Calculated properties

| formula | system | method | remark | relative energy with respect to AbA BaB stacking [meV per unit cell] | d_int (distance between the layers' facing atomic planes) [angstrom] | dipole potential step (upper vacuum relative to lower vacuum) [mV] |
|---|---|---|---|---|---|---|
| bilayer of H-MoSTe (S-Mo-Te from the bottom) midway between AbA BaB and AbA CbC stacking | stacking listed bottom to top, anions in uppercase | DFT (LDA) | not checked against measurements; rough, as the gap is nearly or fully closed | 35.62 | 3.258 | 2501.0 |